An O atom (bonded to 2 Ga and 1 Zn at 1.81 to 1.93 Å) in amorphous InGaZnO4 of low density (5.24 g/cm³) (defect-free, quenched sample 2) was studied in HSE06 on r²SCAN geometries (remark: such values missed their lab check; a learned potential made the glass), where its ¹⁷O C_Q equals 5.51 MHz.

Within PBEsol, wurtzite GaN with compensating vacancies on 4.17% of the cation sites and compensating vacancies on 4.17% of the N sites (stress-free, Ga46N46 cell, single domain) is found to have an elastic stiffness constant C11 of 293 GPa, an elastic stiffness constant C12 of 109 GPa, an elastic stiffness constant C13 of 78 GPa, an elastic stiffness constant C33 of 310 GPa and an elastic stiffness constant C44 of 73 GPa.

Within ωB97M-V/SMD//B3LYP-D4, the aqueous cleavage of the Ge-H bond of GeH(SiH3)2-H (a cluster model of SiGe) by water (3 further explicit waters, in pure water, direct path with no adduct) (remark: this method missed its lab check; ωB97M-V's barriers for Ge and SiGe are far above those from measured etch rates) is found to have a Gibbs free energy barrier at 25 °C (largest rise from the reactants or any preceding minimum) of 188.1 kJ mol⁻¹ and a decadic logarithm of the Eyring–Polanyi rate per bond in s⁻¹ at 25 °C in neat water of -20.2.

the elementary step SiH3I* → SiH3* + I* over the silicon-terminated (021) facet of C49-phase TiSi2 (axis convention a < c < b) was studied in harmonic transition-state theory on rev-vdW-DF2 (remark: this method missed its lab check on barriers; it probably has a faster way to split; the saddle is mainly another motion than the bond's breaking; further bonds break past the saddle), where its log10 kf(200 °C) in s⁻¹ equals 12.4, its log10 kf(300 °C) in s⁻¹ equals 12.3, its log10 kf(400 °C) in s⁻¹ equals 12.3, its log10 of the backward rate constant in site⁻¹ s⁻¹ at 300 °C and unit coverages equals -1.2 and its log10 γ at 300 °C, γ = reaction probability per gas-surface collision equals -0.9.

wurtzite ZnO(10-10) (initially clean) at a coverage of 6.0 HF/nm² (1.34 nm² cell) was studied in rev-vdW-DF2//r²SCAN+rVV10 (remark: a rebuilt layer, which a real surface needn't reach), where its ΔE_vac vs. the unmodified surface (referenced to the potential deep in the slab) equals 0.77 eV.

the aqueous conversion of [CoCl4(H2O)2]⁻ (octahedral, singlet) to [CoCl4(H2O)]⁻ (trigonal bipyramidal, quintet) (balanced by liquid water) was studied in ωB97M-V/SMD//B3LYP-D4 with no outer waters (remark: not checked against measurements; a closed shell was kept, though an open one is lower; a structure keeps a stray imaginary mode), where its Gibbs energy change under standard-state conditions at 25 °C equals 4.7 kJ mol⁻¹.

gaseous La(SH) (name: (sulfanyl)lanthanum) was studied in r²SCAN-D4//ωB97X-D3(BJ), where its S–T gap E_triplet − E_singlet (without ZPVE) equals 0.01 eV.

dissociative electron attachment to gas-phase HfCl3(NCO) yielding Cl⁻ and HfCl2(NCO) was studied in PBE0-D3(BJ)//ωB97X-D3(BJ) (remark: not checked against measurements), where its 0 K thermochemical limit for the reaction equals 1.71 eV.

SiClF3(ads) → SiClF2(ads) + F(ads) on Si-terminated NiSi2(111) was studied in harmonic transition-state theory on RPBE//rev-vdW-DF2 (remark: the reactant is unbound in this method, so this means little), where its log10 kf(200 °C) in s⁻¹ equals -1.2, its log10 kf(300 °C) in s⁻¹ equals 1.0 and its log10 kf(400 °C) in s⁻¹ equals 2.6.

The reaction N-AlMe(OiPr)* + N → N-Al(OiPr)(CH2)* + NH (hydrogen abstraction by a radical; following N-H* + AlMe2(OiPr) → N-AlMe(OiPr)* + CH4; the grafted Al is bonded to one N and one NH2 of the surface) on AlN (10-10) facet with one Al–NH2 bond per top Al and one N–H bond per top N (0.93 nm² cell) was studied in r²SCAN+rVV10, where its TS bond length of the new N-H bond equals 1.19 Å, its saddle-point distance R(C···H) of the bond broken in the reaction equals 1.47 Å and its transition-state ν_imag (lower bound) equals 1029 1/cm.

Within HSE06, the Rh-Ga compound Rh2Ga9 (space group No. 14) (r2SCAN structure, axes b < a < c) is found to have a Fermi velocity averaged over the Fermi surface of 6.77 ×10⁵ m/s.

Within r²SCAN+rVV10, one Pd adatom on free-standing monolayer h-BN with a Stone-Wales defect (at the transition state for passing through) (remark: the atom heals the defect) is found to have a sheet distortion energy (E_dist) of 1.55 eV.

an interstitial Sb impurity in hydrogenated silicon nitride dielectric (amorphous SiN:H, [H] = 20 at.%) (charge -1, Fermi level at mid-gap, mean over cells' lowest sites) was studied in DD-PBE0 on r²SCAN geometries (remark: not checked against measurements; the glass is a bond-switching model; the guest binds to a flaw of the glass in some cells), where its solution energy relative to a free Sb atom equals -0.42 eV.

The reaction SiH4(g) + Cl* → SiH3* + HCl(g) (exchange with a surface group; the two bonds swap partners) at a surface Ge atom next to Ge on Cl-covered Si(001)-2×1 (2.36 nm² cell) was studied in ωB97M-V//r²SCAN+rVV10 (remark: not checked against measurements; includes a rearrangement after desorption; other bonds change too), where its overall energy barrier including desorption (largest rise from any state to a later one) equals 1.70 eV.

Within ωB97X-D3(BJ), an intermediate of the gas-phase ligand exchange CoCp(CO)2 + AlH3 → CoH(CO)2 + AlH2Cp (singlet, with both the old and the new bonds) is found to have an Al-C bond distance (bond that forms during the reaction) of 2.11 Å and a Mayer bond index of the Al-C bond that the reaction creates of 0.83.

Within PBEsol ΔSCF on HSE06 geometries, a Si atom (bonded to 1 O at 1.66 Å and 3 Si at 2.29 to 2.61 Å; 1.4 Å from the defect's centre; 0.9 Å into the Si from the interface) at an O vacancy (charge 0; 0.4 Å into the Si from the interface) in a stack of SiO2 on Si(001) (model 3) (remark: atoms' shifts narrowly missed their lab check; one small model of the interface; the frozen core made Si's shifts 12% too large in test molecules) is found to have a Si 2p core-level shift relative to the mean binding energy inside defect-free Si of 0.77 eV, an initial-state component of the Si 2p binding-energy shift, referenced to the average peak position inside the pristine silicon of 0.54 eV and a total minus initial-state Si 2p binding energy shift, both relative to the interior average of the defect-free Si of 0.23 eV.

Within ωB97M-V//ωB97X-D3(BJ), cleavage of the InH(NH2)–H bond in gas-phase InH2(NH2) (remark: not checked against measurements) is found to have a bond dissociation energy at 0 K of 3.10 eV.

A Si atom (in C2H6ClSi; bonded to 2 C and Cl, and to O of the surface) of reacted SiMe2Cl2 (split into C2H6ClSi (on O) and Cl (with no bond to the surface)) on amorphous Al2O3 with a surface OH density of 7.2 nm⁻² (coverage 0.90 per nm²) was studied in r²SCAN ΔSCF on r²SCAN+rVV10 geometries (remark: its lab check passed, but had no case like this; one small patch, and a learned potential made the glass; the surface is metastable, as it has a lower form; other products may be lower), where its Si 2p3/2 XPS binding energy referred to the vacuum level of the surface before adsorption and calibrated to a single measured peak equals 107.21 eV.

Within a collision-limit estimate on r²SCAN-D4//PBE0-D3(BJ), the gas-phase reaction W(NtBu)2H2 → W(NtBu)2H + H (remark: not checked against measurements) is found to have an upper limit of log10 k∞ (k∞ in s⁻¹) at 200 °C of -19.8, an upper limit of log10 k∞ (k∞ in s⁻¹) at 300 °C of -13.4 and an upper limit of log10 k∞ (k∞ in s⁻¹) at 400 °C of -8.8.

hcp Re (space group P63/mmc) (r2SCAN structure) was studied in LAK + Boltzmann transport with a constant relaxation time (remark: the same calculation in r2SCAN missed its lab check on Hall coefficients for a constant mean free path; the lattice has imaginary phonons at 295 K in one or more functionals), where its low-field Hall coefficient R0 for H ∥ a at T = 295 K equals 0.950 ×10⁻¹⁰ m³/C, its normal Hall coefficient at 295 K in a weak magnetic field parallel to c (negative for n-type conduction) equals 2.34 ×10⁻¹⁰ m³/C and its orientation-averaged normal Hall coefficient at 295 K (low field, negative for n-type conduction) equals 1.41 ×10⁻¹⁰ m³/C.

Within ωB97M-V/C-PCM//B3LYP-D4, the aqueous cleavage of the Si-O bond of SiF-O at a corner of the cage Si4O6, whose other corners bear H (a cluster model of SiO2) by F⁻ (3 further explicit waters, etchant at 1 mol/L, associative path) (remark: this method missed its lab check) is found to have a Gibbs free energy of the reactant complex relative to the separated reactants at 25 °C of 46.3 kJ mol⁻¹, a free energy of the adduct intermediate relative to the isolated reactants at 25 °C of -18.5 kJ mol⁻¹, a G(TS2) − G(separated reactants) for the Si–O bond-breaking step at 25 °C of -3.9 kJ mol⁻¹ and a relative Gibbs energy of the post-reaction complex (25 °C, separated reactants as zero) of -82.6 kJ mol⁻¹.

the gas-phase reaction Si(NMe2)3(SH) → Si(NMe2)3 + SH was studied in ωB97M-V//PBE0-D3(BJ) (remark: not checked against measurements), where its bond-breaking enthalpy at 298 K equals 408.2 kJ mol⁻¹, its reaction Gibbs free energy at 298 K and 1 bar equals 358 kJ mol⁻¹, its reaction Gibbs free energy at 500 K and 1 bar equals 323 kJ mol⁻¹ and its reaction Gibbs free energy at 700 K and 1 bar equals 290 kJ mol⁻¹.

Within ωB97M-V//ωB97X-D3(BJ), the gas-phase dissociation ZrCl3(NMe2) → ZrCl3 + NMe2 (remark: not checked against measurements) is found to have a bond dissociation energy at 0 K of 3.82 eV.

Within optB88-vdW//rev-vdW-DF2, the reaction Ru(C2H5)Cp(CO)2* → Ru(C2H4)Cp(CO)2* + H* on Ru(0001) precovered with 10.1 O per nm² (1.59 nm² cell) (remark: the same calculation in rev-vdW-DF2 missed its lab check on clean surfaces' barriers; it binds differently on the clean surface) is found to have a transition-state destabilisation relative to the clean surface, both energies referenced to the gas (positive = less stable) of 1.34 eV.

Within r²SCAN-D4/SMD//B3LYP-D4, the reaction of H2O2 with Zr(OH)3–OZr(OH)3 (model compound for ZrO2) in water that cleaves the Zr–O linkage but not the reagent's O–O bond (3 further explicit waters, etchant at 1 mol/L, a path on which the metal first binds the new group) (remark: this method missed its lab check; the metal has fewer neighbors than in many solids, so may react far more easily than its film; the metal may hold too few waters; ωB97M-V's barriers on metals are below measured ones; forms with a further bridge, which can be much lower, were left out) is found to have a Gibbs free energy barrier at 25 °C (largest rise from the reactants or any preceding minimum) of 56.8 kJ mol⁻¹ and a log10 of the per-bond transition state theory rate in s⁻¹ at 25 °C in 1 M etchant of 2.8.

the gas-phase dissociation NEtMe⁻ → C2H5⁻ + NMe (parent molecule: ethylmethylaminyl radical) was studied in ωB97M-V//ωB97X-D3(BJ) (remark: not checked against measurements), where its dissociation energy D_0 equals 3.91 eV.

Within rev-vdW-DF2, bond scission in RhCl(PF3)2* to give RhCl(PF3)* and PF3* on Rh(111) with a pre-existing NH adlayer of density 5.7 nm⁻² (1.57 nm² cell) (remark: the barrier may be too high, as the path starts above the reactants' lowest state; an earlier saddle may be higher) is found to have a TS Rh···F distance (bond cleavage) of 2.42 Å, a rigid-slab imaginary frequency at the first-order saddle point, given as a positive number of 45 1/cm, a net atomic Bader charges summed over the adsorbate in the transition state of -0.59 e and an E_ZPE(TS) − E_ZPE(IS) of -0.02 eV.

Within rev-vdW-DF2, SiH3 adsorbed on Mo/Si-terminated tetragonal MoSi2(110) (remark: this method missed its lab check) is found to have a formation energy ΔEf with respect to gaseous SiH4 and H2 of -1.02 eV.

the bond-breaking attack of HF with HOAc on the Si–Si bond of the Si model cluster SiH(SiH3)2-SiH3 in water (3 further explicit waters, etchant at 1 mol/L, its parts already together, associative path) was studied in r²SCAN-D4/SMD//B3LYP-D4 (remark: this method missed its lab check), where its Gibbs free energy of the reactant complex relative to the separated reactants at 25 °C equals 31.0 kJ mol⁻¹, its Gibbs activation energy ΔG‡ of TS1 measured from the separate reactants (3 H transfers with formation of the Si-F bond, 25 °C) equals 98.0 kJ mol⁻¹, its free energy of the adduct intermediate relative to the isolated reactants at 25 °C equals 86.0 kJ mol⁻¹, its Gibbs energy ΔG of the second TS (silicon–silicon bond cleavage and hydrogen transfer) relative to the separate reactants at 25 °C equals 124.0 kJ mol⁻¹ and its relative Gibbs energy of the post-reaction complex (25 °C, separated reactants as zero) equals -23.4 kJ mol⁻¹.

one H atom captured in an O vacancy in a-InGaZnO_x (In:Ga:Zn = 2:1:1) (mean over 3 sites with 1 In + 2 Ga around the site) was studied in HSE06 (remark: a learned potential made the glass; not checked against measurements), where its reaction energy per H for filling the vacancy from H2 gas (negative = favorable), charge state 0 when empty and +1 when filled, Fermi level at the CBM equals -0.52 eV and its reaction energy per H for filling the vacancy from H2 gas (negative = favorable), charge state +2 when empty and +1 when filled, Fermi level at the CBM equals -0.07 eV.

The N-Ge pair (N_O–Ge_Y) in C-type Y2O3 (charge 0, C1 symmetry, local vibrational mode: the only one found about its light atoms, mainly a stretch of Ge-N) was studied in HSE06 at r²SCAN's lattice (remark: its lab check passed, but had no case like this; the defect has a further local mode, which wasn't calculated), where its harmonic wavenumber equals 711 1/cm.

Interstitial O (O_i) in cassiterite (SnO2) (charge +1, spin 1/2, about C1 symmetry, nucleus: Sn with 6 O at 1.96 to 2.10 Å, 2.09 Å from the atom with the most spin) was studied in DD-PBE0 on HSE06 geometries, where its Voronoi spin population of the atom equals 0.000 electrons.